Calculated properties

| crystal | case | method | remark | ⁷¹Ga quadrupole coupling C_Q (eQV_zz/h) [MHz] | quadrupolar asymmetry |
|---|---|---|---|---|---|
| amorphous InGaZnO4 of low density (5.24 g/cm³) | Ga atom (bonded to 4 O; 2.06 Å from the defect) at an O vacancy (charge +2; the missing O was bonded to 1 In, 1 Ga and 1 Zn; nearest metals Ga at 2.1 Å, In at 2.4 Å, Zn at 2.4 Å, Zn at 2.8 Å and In at 3.2 Å) | r2SCAN | such values missed their lab check; a learned potential made the glass | -18.4 | 0.69 |